atomic H adsorbed on TiN(111), with a full layer of O in the places of the next N (surface coverage 1.08 /nm²) was studied in r2SCAN+rVV10 (remark: an idealized termination), where its shortest adsorbate–surface H–O distance equals 0.96 Å.
Within RPBE on rescaled r2SCAN geometries, cleavage through a sheet of Sn on Cu sites in the (110) plane of Cu (Fm-3m) (2.77 Sn per nm² or 1 per 4 primitive cells of the plane, neutral cell, cut between atomic planes 1.26 Å apart) (remark: not checked against measurements) is found to have a relaxed W<sub>sep</sub> (total for the two surfaces) of 2.11 J/m^2.